{"formula": "TiIrNiZn", "sg": "I-4m2", "xc": "r2SCAN meta-GGA", "bulk resistivity at room temperature [micro-ohm cm]": 12.5}
{"formula": "Be2HgZnSe4", "sg": "Cm", "case": "+3.6% shear strain between [100] and [010]", "xc": "r2SCAN meta-GGA", "calculated band-gap energy [eV]": 1.54}